Computed values

V3MoO6 (space group R3) | r2SCAN | enthalpy of formation -2.43 eV/atom
Al8SbAs7 (space group F-43m) | r2SCAN | enthalpy of formation -0.56 eV/atom
Y6As5S (space group C2/m) | r2SCAN | G 59 GPa | Young's modulus E 144 GPa
RhTh3Te2 (space group P4/mmm) | r2SCAN+rVV10 | calculated energy band gap 0.00 eV
ordered AgGa0.5Al0.5O2 (space group C2/m) | r2SCAN | crystal density 6.80 g/cm^3 | energy relative to competing phases 7 meV per atom | E_coh 4.74 eV/atom
Fe3PaO8 (space group Cmmm) | r2SCAN+U | min ω_opt(Γ) 101 cm-1
CsAgTe2 (space group C2/m) | strained cells' stresses (r2SCAN+rVV10) | longitudinal modulus M passed to AMSET 32 GPa
Na2PdO2 (space group Immm) | HSE06 | calculated minimum direct energy gap 3.76 eV